Task: estimate the r2SCAN result for Mn6Si5 in No. 72.
Answer: formation energy from the elements -0.34 eV atom⁻¹

Q: What does r2SCAN give for Sc2Pd9Au in No. 123?
A: The formation energy from the elements is -0.60 eV atom⁻¹.

Task: estimate the r2SCAN+rVV10 result for CsPaBr4 in No. 12.
Answer: formation energy from the elements -1.81 eV atom⁻¹

Task: estimate the r2SCAN+U result for Ba3CoMn2O9 in No. 12.
Answer: formation energy from the elements -2.35 eV atom⁻¹

Task: estimate the r2SCAN result for V2CoPd6 in No. 69.
Answer: formation energy from the elements -0.22 eV atom⁻¹

Task: estimate the r2SCAN result for KBa2ReN4 in No. 4.
Answer: formation energy from the elements -0.91 eV atom⁻¹

Task: estimate the r2SCAN result for Sc3Zr2In4 in No. 12.
Answer: formation energy from the elements -0.41 eV atom⁻¹

Task: estimate the r2SCAN result for ZrRh2Si2 in No. 139.
Answer: formation energy from the elements -1.05 eV atom⁻¹